First-principles data

Calculations on Fe7TiO12 (C2/m) with r²SCAN+U yield a magnetic moment of 0.7 μB per atom.
Calculations on antiperovskite Cr<sub>3</sub>SnN with DFT (PBE) yield a magnetic moment of 0.0 μB per atom.
With r²SCAN+U, we obtain for hexagonal Co<sub>2</sub>HCl<sub>3</sub> (P6<sub>3</sub>22) a magnetic moment of 0.0 μB per atom.
With r2SCAN meta-GGA, we obtain for monoclinic Re<sub>2</sub>BeSi<sub>3</sub> (C2) a magnetic moment of 0.0 μB per atom.
With r²SCAN+rVV10, we obtain for monoclinic PSI<sub>3</sub> (P2<sub>1</sub>/m) a magnetic moment of 0.0 μB per atom.
Calculations on rhombohedral potassium cyanide (KCN) (R-3m) with r2SCAN meta-GGA yield a magnetic moment of 0.0 μB per atom.
Calculations on CoRh2Pt2 (I4/mmm) with r2SCAN meta-GGA (remark: the magnetic order is undecided) yield a magnetic moment of 0.0 μB per atom.
Calculations on orthorhombic BaP<sub>2</sub>N<sub>4</sub> (Ima2) with DFT (PBE) yield a magnetic moment of 0.0 μB per atom.
Calculations on orthorhombic Pt<sub>2</sub>CuAl (Pmmn) with r2SCAN meta-GGA yield a magnetic moment of 0.0 μB per atom.
With DFT (PBE), we obtain for Sr3Co2O5Cl2 (Immm) a magnetic moment of 0.0 μB per atom.
With DFT (PBE), we obtain for tetragonal Ta<sub>4</sub>Pt<sub>5</sub>Sn<sub>5</sub> (I-4) a magnetic moment of 0.0 μB per atom.
Calculations on orthorhombic Cs<sub>2</sub>Mg<sub>3</sub>S<sub>4</sub> (C222) with HSE06 hybrid DFT yield a magnetic moment of 0.0 μB per atom.
With r²SCAN+rVV10, we obtain for orthorhombic potassium tetrabromoindate (KInBr<sub>4</sub>) (Pnna) a magnetic moment of 0.0 μB per atom.
Calculations on monoclinic NaLaCrOsO<sub>6</sub> (P2<sub>1</sub>) with r²SCAN+U yield a magnetic moment of 0.0 μB per atom.
With vdW-DF-cx, we obtain for alpha-dibismuth tritelluride a magnetic moment of 0.0 μB per atom.
With HSE06 hybrid DFT, we obtain for cubic BaLa<sub>2</sub>O<sub>4</sub> (Fd-3m) a magnetic moment of 0.0 μB per atom.